Calculated properties

chondrodite (Mg5Si2O8F2) | r2SCAN meta-GGA | magnetic moment per atom 0.0 μ_B/atom
MnP4O12 [Pbcn] | r2SCAN+U | calculated bandgap energy 2.0 eV